DFT results

Compound	System	Method	Remark	(+2/0) charge transition level above the VBM of amorphous InGa$_3$Zn$_2$O$_8$ [eV]
an O vacancy with added 2 H near the interface of amorphous HfO2 on amorphous InGa3Zn2O8	0.7 Å into the amorphous InGa3Zn2O8 from interface 1	TASK	one site in one model; one charge is only metastable; the glass itself may hold the carrier; the passivant doesn't stay bonded at the defect; the same calculation in HSE06 missed its lab check	2.92